| compound | symmetry | case | method | remark | result |
|---|---|---|---|---|---|
| IrAl3 | P63/mmc | Ga substituting for Ir, 25% Ga | MS2 | - | electronic density of states near the Fermi level (within about 0.4 eV) 0.332 states/eV per atom |
| Sc$_2$S$_3$ | Fddd | (010) surface plane, 5.1 Å thin film | r2SCAN+rVV10 | - | surface energy 0.7 J m⁻² |
| Hf$_2$ZrS$_4$Se$_2$ | C2 | - | r2SCAN+D3(BJ) | - | directionally averaged hole effective mass (harmonic mean) 0.694 m₀ |
| Sc$_4$Ru$_3$Co | I4/mmm | $\mathrm{H_{i}}$[0], 32-site supercell, all Δμ = 0 relative to the elemental phases | r2SCAN+rVV10+SOC | doubtful: it includes the strain energy of another functional's geometry | energy of formation -0.9 eV |
| Li4Sr4Bi3Sb | I4mm | - | r2SCAN+rVV10 | doubtful: it includes the strain energy of another functional's geometry | E$_{form}$ -1.0 eV atom⁻¹ |
| In$_2$Ga$_5$P$_4$As$_3$ | Cm | $\mathrm{Zn_{Ga}}$ (site 2 of 5), substitution level 1/10 | PET-MAD-S 1.6 (machine-learned potential) | - | substitution energy E$_{sub}$ 0.5 eV |
| La$_2$AlSi$_2$ | P4/mbm | $\mathrm{La_{Al}}$[0], 30-site supercell, all Δμ = 0 relative to the elemental phases | DFT (r2SCAN) | - | energy of formation 0.6 eV |
| Ru$_6$CuIr$_2$Co$_6$ | Cm | - | hybrid DFT (HSE06) | not the ground state; doubtful: it includes the strain energy of another functional's geometry | E$_{form}$ 0.1 eV atom⁻¹ |
| Mo2SSe2Te | Cm | sheet, 2 layers | DFT (LDA) | doubtful | valence band maximum below the vacuum level 5.3 eV |
| MgCd$_2$Zn$_3$Te$_6$ | Pmm2 | $\mathrm{V_{Te}}$[0] (site 4 of 6), supercell size: 24 atoms | DFT (r2SCAN) | - | average outward breathing displacement of the defect's nearest neighbours -0.241 angstrom; max. displacement of host atoms 1.116 angstrom |
| Sc$_8$C$_3$O | R$\bar{3}$m | $\mathrm{Ta_{Sc}}$ (next to 3 C), substitution level 1/16 | DFT-PBEsol | - | electronic density of states near the Fermi level (within about 0.4 eV) 0.684 states/eV per atom |
| LaCoIn$_5$ | P4/mmm | $\mathrm{Zr_{La}}$, substitution level 1/4 | vdW-DF-cx | - | electronic density of states near the Fermi level (within about 0.4 eV) 0.482 states/eV per atom |
| Mg$_6$InBi$_5$ | P$\bar{1}$ | (010) surface plane, 6.5 Å thin film | DFT-PBEsol | - | work function Φ 4.1 eV |
| BaPt$_4$Si$_4$ | I4/m | (001) surface plane, 4.6 Å thin film | DFT (r2SCAN) | - | work function Φ 4.9 eV |
| Lu$_2$MoWN$_6$ | R3 | - | DFT (r2SCAN) | - | E$_{form}$ -1.1 eV atom⁻¹ |
| CsMo3Te3 | P63/m | (10-10) surface, 8.7 Å film | DFT (r2SCAN) | - | surface energy 0.2 J m⁻² |